Simulation summary

formula; space group; case; functional; calculated band gap [eV]; experiment
indium gallium antimonide (InGa₅Sb₆); R3, No. 146; (0001) biaxial strain, ε = -2%; GGA-PBEsol; 0.00; -
SnGe3O4; P1; +1.5% biaxial strain in the (001) plane; LDA; 1.65; -
GaAl₂BP₄; R3m, No. 160; (0001) biaxial strain, ε = -2.4%; HSE06; 1.51; -
lithium yttrium sulfide (LiYS₂); P4/mmm, No. 123; -; GW (G0W0@r2SCAN); 1.78; -
indium telluride (In₃Te₄); R3̄m, No. 166; (0001) biaxial strain, ε = -0.5%; HSE06+D3(BJ); 0.00; -
hafnium tin lead arsenide (Hf₄SnPbAs₆); I4̄2m, No. 121; in the Hf₄PbGeAs₆ lattice; HSE06; 0.00; -
WO3; P4/nmm; +4.5% shear strain between [001] and [110]; vdW-DF3-opt1; 0.56; unstrained WO3 (phase not stated): band gap 2.6 eV (direct)
YScV2O8; I-4; -1.5% biaxial strain in the (001) plane; LDA; 2.41; -
In₄P₂AsSb; R3m, No. 160; -; HSE06; 0.00; -
intermetallic MgGa₃; I4/mmm, No. 139; -; HSE06; 0.00; -
beryllium telluride; P4₂/mnm, No. 136; under 2 GPa pressure; GLLB-SC; 3.05; BeTe (F-43m) at ambient pressure: band gap 2.8 eV (indirect)
Ru₃As₇P₅; P1, No. 1; uniaxial strain ∥ [010]: +3%, transverse dimensions constant; HSE06; 1.41; -
Ca₆SeS₅; P6̄2m, No. 189; -; HSE06; 3.57; -
aluminum arsenide; Pa3̄, No. 205; in the GaAs lattice; GAM; 0.19; unstrained AlAs (F-43m): band gap 2.17 eV (298 K)
palladium copper arsenide (Pd₂CuAs); Fm3̄m, No. 225; -; HISS+SOC; 0.00; -
InGa₄PAs₄; R3m, No. 160; under 1 GPa pressure; HSE06; 0.99; -